Computed values

A neutral S vacancy (site 1 of 4) in WMo3S4Te4 (Pm) (24-atom cell) was studied in rev-vdW-DF2, where its mean outward displacement of first-shell atoms from the defect site equals -0.056 Å and its maximum atomic displacement in the host lattice equals 0.130 Å.
Within PBE+D3(BJ), a neutral Se vacancy in WSSe (P-6m2) (24-atom cell) is found to have a mean outward displacement of first-shell atoms from the defect site of -0.077 Å and a maximum atomic displacement in the host lattice of 0.098 Å.
Within r²SCAN, Vac_Ti^× in orthorhombic Pt1 Si1 Ti1 (#62) (supercell of 24 atoms) is found to have a mean outward displacement of first-shell atoms from the defect site of -0.017 Å and a maximum atomic displacement in the host lattice of 0.120 Å.
Within GGA-PBEsol, Vac_In^× (next to 1 As and 3 Sb) in monoclinic As2 B1 In4 Sb3 (#8) (supercell of 30 atoms) is found to have a mean outward displacement of first-shell atoms from the defect site of -0.473 Å and a maximum atomic displacement in the host lattice of 0.486 Å.
Within GGA-PBE, a neutral Ta vacancy in monoclinic LaTaO4 (P21/c) (24-atom cell) is found to have a mean outward displacement of first-shell atoms from the defect site of -0.175 Å and a maximum atomic displacement in the host lattice of 1.371 Å.
Vac_Sb^× in rhombohedral Al1 As1 Ga1 Sb1 (#160) (supercell of 28 atoms) was studied in GGA-PBEsol, where its mean outward displacement of first-shell atoms from the defect site equals -0.352 Å and its maximum atomic displacement in the host lattice equals 0.664 Å.
Vac_N^× (site 1 of 2) in trigonal C1 N2 Ta6 (#149) (supercell of 27 atoms) was studied in GGA-PBEsol, where its mean outward displacement of first-shell atoms from the defect site equals 0.008 Å and its maximum atomic displacement in the host lattice equals 0.028 Å.
Vac_Al^× (next to 4 Ag, 6 Al and 2 Cu) in monoclinic Ag1 Al3 Cu2 (#10) (supercell of 36 atoms) was studied in GGA-PBEsol, where its mean outward displacement of first-shell atoms from the defect site equals -0.033 Å and its maximum atomic displacement in the host lattice equals 0.067 Å.
Vac_Mn^× in monoclinic Ba2 Mn1 O3 (#15) (supercell of 24 atoms) was studied in GGA-PBE (remark: not the ground state), where its mean outward displacement of first-shell atoms from the defect site equals 0.301 Å and its maximum atomic displacement in the host lattice equals 0.499 Å.
Within GGA-PBEsol, Vac_Ga^× in gallium antimonide (supercell of 32 atoms) is found to have a mean outward displacement of first-shell atoms from the defect site of -0.404 Å and a maximum atomic displacement in the host lattice of 0.404 Å.
Within PBE+D3(BJ), a neutral S vacancy (site 2 of 2) in Pt3S2Se4 (P3m1) (36-atom cell) is found to have a mean outward displacement of first-shell atoms from the defect site of 0.032 Å and a maximum atomic displacement in the host lattice of 0.122 Å.
Within r²SCAN, a neutral Se vacancy in Cd2TeSe (P-4m2) (32-atom cell) is found to have a mean outward displacement of first-shell atoms from the defect site of 0.015 Å and a maximum atomic displacement in the host lattice of 0.768 Å.
A neutral Al-on-Cu antisite in Hf2CuAl3 (R-3m) (24-atom cell) was studied in GGA-PBE, where its mean outward displacement of first-shell atoms from the defect site equals 0.077 Å and its maximum atomic displacement in the host lattice equals 0.085 Å.
Within r²SCAN, Vac_Si^× (site 4 of 5) in orthorhombic Ge1 Si7 W4 (#38) (supercell of 24 atoms) is found to have a mean outward displacement of first-shell atoms from the defect site of -0.030 Å and a maximum atomic displacement in the host lattice of 0.132 Å.
Vac_Mo^× in trigonal Cr1 Mo1 N4 W2 (#156) (supercell of 32 atoms) was studied in GGA-PBE (remark: doubtful), where its mean outward displacement of first-shell atoms from the defect site equals 0.019 Å and its maximum atomic displacement in the host lattice equals 0.182 Å.
A neutral In-on-Al antisite in InAlPSb (R3m) (28-atom cell) was studied in DFT-LDA, where its mean outward displacement of first-shell atoms from the defect site equals 0.138 Å and its maximum atomic displacement in the host lattice equals 0.158 Å.
Within GGA-PBEsol, a neutral N vacancy (next to 3 Ge and 1 Si) in Ge5SiN8 (R-3m) (28-atom cell) is found to have a mean outward displacement of first-shell atoms from the defect site of -0.004 Å and a maximum atomic displacement in the host lattice of 0.159 Å.
Vac_Ga^× (site 2 of 4) in trigonal Al1 Ga4 In1 P6 (#156) (supercell of 36 atoms) was studied in r²SCAN, where its mean outward displacement of first-shell atoms from the defect site equals -0.062 Å and its maximum atomic displacement in the host lattice equals 0.106 Å.
Vac_O^× in trigonal Al2 C1 O1 Zr4 (#164) (supercell of 32 atoms) was studied in GGA-PBEsol, where its mean outward displacement of first-shell atoms from the defect site equals 0.014 Å and its maximum atomic displacement in the host lattice equals 0.027 Å.
Zr_Hf^× in hexagonal Hf1 Zr4 (#187) (supercell of 40 atoms) was studied in r²SCAN, where its mean outward displacement of first-shell atoms from the defect site equals 0.006 Å and its maximum atomic displacement in the host lattice equals 0.013 Å.
A neutral Fe vacancy in Fe3Ge (Pm-3m) (32-atom cell) was studied in GGA-PBE, where its mean outward displacement of first-shell atoms from the defect site equals -0.033 Å and its maximum atomic displacement in the host lattice equals 0.058 Å.
A neutral Ga vacancy (site 2 of 6) in Ga6AlAs7 (Cm) (42-atom cell) was studied in GGA-PBEsol, where its mean outward displacement of first-shell atoms from the defect site equals -0.284 Å and its maximum atomic displacement in the host lattice equals 0.320 Å.
A neutral In-on-Ag antisite (site 1 of 4) in Ag6InSn (Pmm2) (32-atom cell) was studied in GGA-PBE, where its mean outward displacement of first-shell atoms from the defect site equals 0.030 Å and its maximum atomic displacement in the host lattice equals 0.041 Å.
Vac_Ir^× in orthorhombic Ir1 Ni1 Si2 (#25) (supercell of 32 atoms) was studied in GGA-PBEsol, where its mean outward displacement of first-shell atoms from the defect site equals -0.060 Å and its maximum atomic displacement in the host lattice equals 0.108 Å.